{"formula": "bare Ru(0001) versus 4H-SiC(0001), with one H on each top Si atom", "case": "initial uptake of bis(ethylcyclopentadienyl)ruthenium with no inhibitor, precursor at 10 Pa", "xc": "transition-state theory on optB88-vdW//r²SCAN+rVV10 (no better than guessing on published processes)", "remark": "r2SCAN+rVV10 missed its lab check on sticking probabilities; first steps on ideal surfaces, not a film's selectivity; this approach missed its lab check on selectivity; uptake on H-terminated SiC is rough; uptake on Ru(0001) may be too high", "log10 of the uptake rate on Ru(0001) over that on H-terminated SiC (150 °C)": 33.5, "log10 of the uptake rate on Ru(0001) over that on H-terminated SiC (250 °C)": 27.9, "log10 of the uptake rate on Ru(0001) over that on H-terminated SiC (350 °C)": 24.1}